DFT results

Within r2SCAN meta-GGA, Ba3Al10TiO20 (C2/m, no. 12) (calculated at 300 K) is found to have a κph ∥ a of 4.5 W/m-K, a lattice thermal conductivity along [010] of 3.4 W/m-K and a lattice thermal conductivity along the c axis of 4.9 W/m-K. Zn2TiON2 (Cmc21) was studied in r2SCAN meta-GGA, where its largest squared electromechanical coupling factor for thickness-shear vibration equals 5.4 %, its maximum effective transverse piezoelectric coefficient e31,f equals 0.90 C/m² and its maximum harvesting FOM (e31,f)²/(ε_0ε_r) equals 8.1 GPa. Within r2SCAN+rVV10, CsPt2Se3 (R-3m) is found to have an energy above the convex hull of 0.0 meV per atom, a cohesive energy per atom of 4.28 eV atom⁻¹, a mass per unit volume of 7.55 g/cm³ and a formation energy per atom including spin-orbit coupling of -0.733 eV atom⁻¹. C4H6ClLiN2 (Pca21) was studied in r2SCAN+rVV10 and r2SCAN, where its position of the strongest Raman peak equals 2984 cm⁻¹, its percentage of the total Raman spectral area in the strongest line equals 9, its Raman efficiency dS/dΩ of the most intense line equals 73 ×10⁻⁹ per cm per sr, its combined scattering efficiency of all Raman-active modes equals 790 ×10⁻⁹ per cm per sr and its mean optical dielectric constant equals 2.28.